First-principles data

transition-state theory on ωB97M-V//r2SCAN+rVV10 (no better than guessing on published processes) run on Cl-Si(100) (2×1, singly terminated dimer atoms) relative to a-SiO₂ at a surface OH coverage of 4.1 nm⁻², initial uptake of GeH4 with no inhibitor, precursor at 10 Pa (remark: r2SCAN+rVV10 missed its lab check on sticking probabilities; first steps on ideal surfaces, not a film's selectivity; one patch of a glass that a learned potential made; the limits are for a further step that takes 1 s or no time; the reference surface relaxed to a lower form; the slab has a lower form; this approach missed its lab check on selectivity; uptake on Cl-terminated Si is rough) finished: lower limit on log10 of the uptake rate on Cl-terminated Si normalized to that on SiO₂ at 400 °C = -4.8, lower limit on log10 of the uptake rate on Cl-terminated Si normalized to that on SiO₂ at 500 °C = -5.3, lower limit on log10 of the uptake rate on Cl-terminated Si normalized to that on SiO₂ at 600 °C = -6.2, log10 uptake rate ratio (Cl-terminated Si/SiO₂, 400 °C, upper bound) = -0.3, log10 uptake rate ratio (Cl-terminated Si/SiO₂, 500 °C, upper bound) = -0.1, log10 uptake rate ratio (Cl-terminated Si/SiO₂, 600 °C, upper bound) = -0.1